Simulation summary

crystal & symmetry & case & method & remark & result \\
\hline
(100)-oriented IrZn$_{8}$ surface & I4/mmm & 12.2 Å thick film & DFT-PBEsol & doubtful & density of states within about 0.2 eV of the Fermi level 0.350 states/eV per atom \\
BeZnTe$_{2}$ & Pmc2$_{1}$ & neutral antisite Zn on the Te sublattice (ZnTe) (site 1 of 2), pure-element reservoirs, 32-atom supercell & r2SCAN+rVV10 & - & formation energy 4.29 eV \\
Pd4Ge & Cmmm & - & DFT (LDA) & - & calculated band gap 0.00 eV \\
BiSbSeTe$_{2}$ & - & sheet & WC & doubtful & ionization potential 5.11 eV \\
ordered PtTe$_{0.5}$Se$_{1.5}$ & Pmc2$_{1}$ & - & PET-OMAD-S (machine-learned potential) & - & formation energy -0.36 eV per atom \\
ZrIrAs & P-62m & (10-10) surface, 22.7 Å film & SCAN+rVV10 & - & density of states within about 0.2 eV of the Fermi level 0.488 states/eV per atom \\
(110)-oriented Nb$_{2}$W$_{2}$Mo surface & Fmm2 & 5.2 Å thick film & DFT-PBEsol & - & density of states within about 0.2 eV of the Fermi level 1.128 states/eV per atom \\
MnAu$_{4}$Ag & P4/mmm & - & AM05 & not the ground state & density of states within about 0.4 eV of the Fermi level 0.359 states/eV per atom; spin polarisation near the Fermi level -24.46 %; largest spin moment on one atom 3.986 μB \\
(100)-oriented BiSO$_{3}$F surface & P2$_{1}$/m & 9.1 Å thick film & DFT-r2SCAN & - & calculated band gap 4.22 eV \\
(001)-oriented WPt$_{2}$ surface & Cmcm & 9.0 Å thick film & HSE03 & - & calculated band gap 0.00 eV \\
Mg$_{2}$AgGaSe$_{4}$ & I$\bar{4}$2m & Ag-site Pt (PtAg), 1 out of 8 & LC-ωPBE & - & calculated widest gap near the Fermi level 6.339 eV; calculated gap between filled and empty levels 6.339 eV; net spin moment of the cell 1 μB; largest spin moment on one atom 0.663 μB \\
ScV3O6 & R3 & - & DFT-PBEsol & - & net magnetic moment 0.60 μB per atom \\
(100)-oriented CaZnGa$_{3}$ surface & I4mm & 6.2 Å thick film & DFT-r2SCAN & - & surface energy 0.93 J/m² \\
Ba2NbO4 & I4/mmm & (001) surface, 19.8 Å film & DFT-r2SCAN & - & surface energy 0.48 J/m² \\
TiSTe & P2/m & sheet, layer number N = 1 & DFT (LDA) & - & formation energy -1.09 eV per atom \\
NbAs$_{2}$ & C2/m & As-site Al (AlAs) (8-fold site), 1 out of 24 & DFT-HSE06 & doubtful: it includes the strain energy of another functional's geometry & substitution energy 1.93 eV \\
Ta$_{2}$CuPtPd$_{12}$ & I4/mmm & - & DFT-PBEsol & - & density of states within about 0.4 eV of the Fermi level 0.728 states/eV per atom; shear modulus (Hill average) 81.19 GPa; Young's modulus (Hill average) 216.8 GPa; elastic constant C11 278.1 GPa; elastic constant C12 183.1 GPa; elastic constant C13 191.6 GPa \\
(110)-oriented TaPt$_{2}$ surface & I4/mmm & 4.8 Å thick film & DFT-r2SCAN & - & mean distance to the nearest neighbour 2.599 Å; distance between the film's outermost nuclei 2.284 Å; shortest distance between two atoms 2.599 Å \\
(001)-oriented Zr$_{4}$TaN$_{4}$ surface & I4/m & 4.6 Å thick film & optPBE-vdW & doubtful: it includes the strain energy of another functional's geometry & surface energy 1.71 J/m² \\
(100)-oriented Sc$_{5}$Sb$_{4}$S surface & I4/mmm & 8.1 Å thick film & DFT-r2SCAN & - & work function 3.94 eV \\
Bi2SSeI2 & Pm & sheet, 1 layer & PET-OMAD-S+D3(BJ) (machine-learned potential) & - & formation energy -0.49 eV per atom \\
Ni$_{3}$Zn & I4/mmm & neutral vacant Ni site (VNi) (site 3 of 3), supercell of 32 atoms & DFT-r2SCAN & - & density of states within about 0.4 eV of the Fermi level 0.841 states/eV per atom; spin polarisation near the Fermi level -50.25 %; net spin moment of the cell 9.211 μB; largest spin moment on one atom 0.607 μB \\
UOSe & P4/nmm & Se-site Cl (ClSe), 25% Cl doping & DFT-PBEsol & - & lattice constant a 3.829 Å; lattice constant c 6.931 Å; mean distance from the doped site to its 13 nearest neighbours 3.128 Å; change in volume per atom 0.583 % \\
BaAuSn & Imm2 & - & r2SCAN+SOC & doubtful: it includes the strain energy of another functional's geometry & formation energy -0.81 eV per atom \\
(110)-oriented SrH$_{4}$N$_{2}$ surface & I4$_{1}$/amd & 7.7 Å thick film & DFT-HSE06 & - & distance between the film's outermost nuclei 7.668 Å; shortest distance between two atoms 1.018 Å \\
Na$_{2}$PtS$_{2}$ & Cmc2$_{1}$ & S-site Te (TeS) (7-fold site), 1 out of 12 & DFT-r2SCAN & - & lattice constant a 3.584 Å; lattice constant b 10.46 Å; lattice constant c 11.02 Å; mean distance from the doped site to its 2 nearest neighbours 2.597 Å; change in volume per atom 3.231 % \\
Ba2Ag4Ga3Al & C222 & - & DFT-PBEsol & - & lattice constant a 6.447 Å; lattice constant b 6.457 Å; lattice constant c 10.84 Å \\
(010)-oriented Ag$_{2}$SiTe$_{3}$ surface & Cc & 6.6 Å thick film & r2SCAN+D3(BJ)-ATM & - & ionization potential 5.37 eV \\
Pt$_{4}$Au$_{5}$ & I4/mmm & - & SG4 & - & calculated band gap 0.00 eV \\
(100)-oriented Hf$_{2}$TaMoSi$_{2}$ surface & Pmn2$_{1}$ & 5.3 Å thick film & DFT (LDA) & - & density of states within about 0.2 eV of the Fermi level 0.896 states/eV per atom \\
(10$\bar{1}$0)-oriented TiNi$_{2}$ surface & P6$_{3}$/mmc & 4.1 Å thick film & r2SCAN+rVV10 & - & work function 4.13 eV \\
Ta$_{2}$Fe$_{3}$Ga & P6$_{3}$/mmc & Ga-site Al (AlGa), 1 out of 6 & MACE-MPA-0 (machine-learned potential) & - & substitution energy -0.32 eV \\